Computed values

Calculations on gaseous BHMe (name: hydrido(methyl)boron) with binary-encounter-Bethe (BEB) theory on G0W0 levels//ωB97X-D3(BJ) (remark: not checked against measurements) yield a total electron-impact ionization cross section Q_ion(10 eV) of 0.245 Å², a total electron-impact ionization cross section Q_ion(12 eV) of 0.494 Å², a total electron-impact ionization cross section Q_ion(15 eV) of 0.987 Å², a total electron-impact ionization cross section Q_ion(20 eV) of 2.38 Å², a total electron-impact ionization cross section Q_ion(30 eV) of 4.29 Å² and a total electron-impact ionization cross section Q_ion(50 eV) of 5.67 Å². With rev-vdW-DF2, we obtain for an ordered monolayer of the carboxylic acid C5H10O2 (R-COOH → RCOO* + ½ H2, R = butyl) on bare Nb(110) (3.72 molecules per nm², 2 per cell) (remark: this kind of calculation missed its lab check; such tilts were far too large; a carboxylate has bent over, and binds through its carbon too) a mean chain tilt from the substrate normal of 54 deg. With DD-r2SCAN, we obtain for the V_In-F_i complex in bixbyite indium(III) oxide (Ia-3) (on the In site with 6 O neighbours at a mean 2.19 Å, net spin 2 μB at charge 0 and 1 μB at charge -1) (remark: the same atoms are lower as another defect; one charge is never the lowest (negative U); such barriers missed their lab check, and real ones can be far lower) a classical electron capture barrier at charge 0 from the configuration coordinate diagram of 0.08 eV. With ωB97M-V/SMD//B3LYP-D4 with no outer waters and a literature proton hydration energy, we obtain for the reaction [CeF3(H2O)5]⁺ ⇌ [CeF3(OH)(H2O)3] + H2O + H⁺ in aqueous solution (remark: this method missed its lab check; the method's mean absolute error on like measurements is 4.1 log units) an ionisation constant pKa at 25 °C of 2.3 and a standard molar Gibbs energy of reaction at 25 °C of 12.9 kJ mol⁻¹. Calculations on the W/o-HfO2/W stack in short circuit ((001)-oriented Pca2_1 film, (110)-oriented metal) (8 cation planes thick, bcc W strained to fit the film, abrupt single-domain model, polarization counted from cubic fluorite, with 1/2 H added for each outermost cation at its top interface, polarized away from the top interface) with PBEsol on r2SCAN+rVV10 geometries (remark: not checked against measurements; includes any change in the interface's reconstruction) yield a H uptake energy of the interface relative to the stoichiometric interface and H2 at 0 K, uncorrected of -0.53 eV per H added. With G0W0@ωB97X-D3(BJ)//ωB97X-D3(BJ), we obtain for gaseous AsMe2(SMe) (name: (methanethiolato)dimethylarsine) a binding energy of occupied level 1 counted down from the HOMO, degenerate levels counted once of 8.6 eV, a binding energy of occupied level 2 counted down from the HOMO, degenerate levels counted once of 9.1 eV, a binding energy of occupied level 3 counted down from the HOMO, degenerate levels counted once of 10.9 eV, a binding energy of occupied level 4 counted down from the HOMO, degenerate levels counted once of 11.5 eV, a binding energy of occupied level 5 counted down from the HOMO, degenerate levels counted once of 12.4 eV and a binding energy of occupied level 6 counted down from the HOMO, degenerate levels counted once of 14.1 eV. With GGA-PBEsol, we obtain for magnesium aluminum oxide (Fd-3m) (spinel structure, in tension along [100], other stresses relaxed) (remark: the same calculation in r2SCAN missed its lab check; in r2SCAN an instability sets in before the peak) an ideal tensile strength (first maximum of the true stress) of 24.9 GPa. Calculations on a Ga atom (with a share of the trapped electrons; neighbours O at 1.91, 1.92 and 2.02 Å; nearest metal Zn at 2.54 Å; 1.55 Å from the defect) at an O vacancy with one H 2.7 Å away (charge -1; as H on metal; the missing O was bonded to 1 In, 1 Ga and 1 Zn; the metals nearest to the vacant site are Ga at 1.6 Å, Zn at 1.7 Å, In at 2.3 Å, Zn at 3.2 Å and Zn at 3.7 Å) in amorphous InGaZnO_x (In/Ga/Zn molar ratio 5/1/6) with LAK on r2SCAN geometries (remark: such values missed their lab check; a learned potential made the glass; it may ionize in a larger cell; metals trap two of the electrons, and in HSE06 such forms are almost never as stable as charge +1) yield a ⁷¹Ga QCC (C_Q) of -27.3 MHz and an electric-field-gradient (EFG) asymmetry η of 0.80. Calculations on iPrOH adsorbed on hydroxylated monoclinic HfO2(-111), with 2.3 terminal OH, 2.3 bridging OH and 2.3 H2O per nm² (coverage 0.76 per nm², intact) with rev-vdW-DF2//r2SCAN+rVV10 (remark: not checked against measurements) yield an adsorption energy E_ads (negative = exothermic) of -1.11 eV. With PBEsol on HSE06 geometries, we obtain for the Hf_Al-Zn_Al complex in alpha-aluminum oxide (R-3c) (charge +1, spin 1/2, about C1 symmetry, nucleus: Hf with 6 O at 1.99 to 2.09 Å, part of the defect, 3.98 Å from the atom with the most spin) (remark: HSE06, which gave the structure, may spread the hole too far) a spin density integrated over the atom's Voronoi cell of -0.001 electrons. Calculations on Ag_In in indium(III) phosphide (in its lowest form at each charge) with HSE yield a formation energy change ΔE_form at the VBM for defect charge -1 and a -1.5% hydrostatic change in cell volume of -33 meV, a formation energy change ΔE_form at the VBM for defect charge -1 and a +1.5% hydrostatic change in cell volume of 29 meV, a ΔEf at -2% biaxial strain in the (001) plane, lowest-energy defect orientation, q = -1, EF = E_VBM of -192 meV, a ΔEf at +2% biaxial strain in the (001) plane, lowest-energy defect orientation, q = -1, EF = E_VBM of -199 meV, a change in defect formation energy at -1% strain under uniaxial stress along [110] for charge state -1, most favorable orientation, Fermi level at the VBM of -108 meV and a change in defect formation energy at +1% strain under uniaxial stress along [110] for charge state -1, most favorable orientation, Fermi level at the VBM of -46 meV. Calculations on antipolar o-Hf0.5Zr0.5O2 (Pbca) with 12.5% Sc cation substitution compensated by 3.12% vacancies on the O sublattice (clamped to the polar phase's (001) plane at -2% biaxial strain, in its own lowest orientation, one quasi-random Hf14Zr14Sc4O62 cell) with HSE06 on r2SCAN+rVV10 geometries (remark: not checked against measurements; the polar phase is strongly distorted) yield a ΔE relative to the polar Pca2_1 film of -35.3 meV per formula unit.